DFT results

* TiAuZn [P-6m2]: r²SCAN permittivity at 633 nm (ε1) -2.5, permittivity at 633 nm (ε2) 22
* Ho2Ru3Ge5 [Ibam]: r²SCAN permittivity at 633 nm (ε1) 11, permittivity at 633 nm (ε2) 15
* Mg9In2Sn [P4/mmm]: r²SCAN permittivity at 633 nm (ε1) -27, permittivity at 633 nm (ε2) 25
* BaCaZn2In2 [P-3m1]: r²SCAN permittivity at 633 nm (ε1) -2.9, permittivity at 633 nm (ε2) 21